DFT results

cubic HfO2 by GW (G₀W₀@LDA) → theoretical band-gap energy 5.63 eV [measured: HfO2 (phase not stated): band gap 6.0 eV (gate oxide)]
BiNiLu (F-43m), constrained to the LuNiSb lattice by PBE+U → VRH Poisson's ratio 0.273, speed of sound (longitudinal, polycrystalline) 3.963 km/s, vt (polycrystal) 2.216 km/s, θD from elastic constants 269.8 K
ordered InGa0.5Al0.5Se3 (R3) by r2SCAN → volume 23.4 Å³ per atom
TaSbO5 (I4mm) by MACE-MPA-0 (machine-learned potential) → volume 19.0 Å³ per atom
TaTiS2Te2, sheet, +1% in-plane biaxial strain by PBEsol → average DOS within approximately ±0.2 eV of the Fermi level 0.592 states/eV per atom, strain energy 1.708 meV atom⁻¹, mean normal membrane stress (tension positive) 0.832 N/m
CoAl2O4 (Fd-3m), on the lattice of CoFe2O4 by PBEsol (remark: doubtful) → mean nearest-neighbour (NN) spacing 1.897 Å, mean distance d_avg of the 6 nearest atoms from the Al site 1.894 Å
Au3Cu5O4 (C2) by PBEsol → volume 14.3 Å³ per atom
ordered In0.5GaAl0.5O3 (R3), biaxial ε∥ = -1.2%, (0001) plane by PBEsol (remark: without LO-TO splitting) → highest Γ-point phonon frequency 678 cm-1